Computed values

When the recoil ejection of SiH2 from the surface of p(2×2)-reconstructed Si(100) slab (initially adsorbate-free, tilted dimers) with H added at a surface density of 10.2 nm⁻² (kick along the outward normal to the group SiH2 as a whole, which has 2 Si-Si bonds to the surface and whose Si lies 1.27 Å below the highest atom, 1.18 nm² cell at 0 K) is calculated with r2SCAN molecular dynamics (remark: not checked against measurements), the residual outward E_trans of escaped SiH₂ (est., E_recoil = 6.548 eV) is 0.07 eV, the residual outward E_trans of escaped SiH₂ (est., E_recoil = 6.836 eV) is 1.02 eV and the residual outward E_trans of escaped SiH₂ (est., E_recoil = 7.451 eV) is 1.62 eV.